Within PET-OMat-S (machine-learned potential), NbW2Mo4 in Fmmm is found to have a lowest optical phonon frequency at Γ (imaginary shown as negative) of 60.12 cm-1.
Within LDA, the (10-10) CaZnGe surface in P-62m (thickness t = 11.9 Å) is found to have a near-Fermi-level density of states (DOS, window half-width ≈ 0.2 eV) of 0.264 states/eV per atom.
ScMoO2 in R-3m was studied in PBEsol, where its bulk modulus B equals 195 GPa.
Sn3GeO4 in P1 was studied in LDA (remark: doubtful: it includes the strain energy of another functional's geometry), where its ΔH_mix relative to GeO (Pca21) and SnO (Pca21) equals -6.786 meV/atom.
P substituting for Te (site 1 of 3) in Cd2Hg2STe3 in Pmm2 (1 in 12) was studied in LDA (remark: doubtful: it includes the strain energy of another functional's geometry), where its substitutional energy equals 0.93 eV.
Within optB88-vdW+U, Ca2Zn2S3O in Pmm2 (remark: doubtful: it includes the strain energy of another functional's geometry) is found to have a ΔH_mix relative to CaZnO2 (Pmmn) and CaZnS2 (Pmmn) of 110.2 meV/atom.
The (11-20) surface of RhCoPt2 in R-3m (8.1 Å film) was studied in PBEsol, where its magnetization M equals 0.63 Bohr magnetons per atom.
CsCuF3 in P4/mbm was studied in r²SCAN (remark: doubtful), where its magnetization M equals 0.20 Bohr magnetons per atom.
Within PBEsol, Nb4AuAlC2 in P-6m2 is found to have a near-Fermi-level density of states (DOS, window half-width ≈ 0.2 eV) of 0.368 states/eV per atom, a polycrystalline shear modulus in the Voigt-Reuss-Hill approximation of 106.5 GPa, an aggregate Young's modulus Y (VRH) of 271.3 GPa, a stiffness matrix element C11 of 339.0 GPa, a stiffness matrix element C12 of 119.2 GPa and a stiffness matrix element C13 of 142.1 GPa.
Within r²SCAN, Lu substituting for Sc (site 1 of 3) in Sc5IrZn4 in P4/mmm (1/20 substitution) is found to have a substitutional energy of 0.13 eV.
A neutral In vacancy (site 3 of 3) in Sc2In3Ga3N8 in P3m1 (48-atom host supercell, chemical potentials taken from the elemental phases) was studied in PET-OMat-S (machine-learned potential), where its defect formation energy equals 5.95 eV.
The (010) surface of SrMg2O3 in Immm (8.3 Å film) was studied in r2SCAN+D3(BJ)-ATM, where its VBM depth below vacuum equals 4.61 eV.
chalcostibite copper antimony disulphide was studied in LDA, where its me* equals 0.34 m_0.
The (110) surface of WMoGe4 in P4/mmm (4.7 Å film) was studied in r²SCAN, where its electron work function equals 4.62 eV.
Within HSE06, a neutral Hg antisite on the S site (next to 3 Hg and 1 Zn) in HgZn2SSe2 in Pm (24-atom supercell) (remark: doubtful) is found to have a calculated highest occupied to lowest unoccupied eigenvalue gap of 0.078 eV.
the (100) SrPdSb surface in I41md (thickness t = 6.7 Å) was studied in r2SCAN+SOC (remark: doubtful: it includes the strain energy of another functional's geometry), where its surface energy equals 0.98 J m⁻².
Within PBEsol+DMFT, ReNi4 in I4/m is found to have a largest paramagnetic-state d-shell local moment at long times of 0.066 μB, a largest instantaneous d-electron local moment of 1.049 μB and a m*/m_band of 1.371.
Within r2SCAN+rVV10, a neutral Ga antisite on the Ni site (site 2 of 3) in La2Ni4GaSi3 in P-4m2 (30-atom supercell) is found to have a near-Fermi-level density of states (DOS, window half-width ≈ 0.4 eV) of 0.582 states/eV per atom.
The neutral O interstitial in FePd9Sn2 in P4/mmm (24-atom host supercell, chemical potentials taken from the elemental phases) was studied in PBEsol, where its defect formation energy equals 1.34 eV.
Within r²SCAN, Tl4NiPtBr8 in I4/mmm is found to have a ΔEf of -0.83 eV/atom.
The (111) facet of vacancy-ordered double perovskite cesium hexachlorotellurate(IV) in Fm-3m (thickness t = 18.1 Å) was studied in r²SCAN, where its VBM depth below vacuum equals 6.20 eV.
Within r2SCAN+rVV10, Al substituting for Ge in GeSb4Se4 in P-3m1 (1/4 substitution) is found to have an a-axis length of 4.080 angstrom, a cell parameter along the c axis of 16.82 angstrom and a ΔV/V (per-atom volumes) of -0.614 %.
Within PET-OMat-S (machine-learned potential), the (11-20) IrPtTe6 surface in R-3 (thickness t = 13.1 Å) is found to have a surface energy of 0.42 J m⁻².
ZrNbTe4 in P-3m1 was studied in TM, where its near-Fermi-level density of states (DOS, window half-width ≈ 0.4 eV) equals 0.498 states/eV per atom.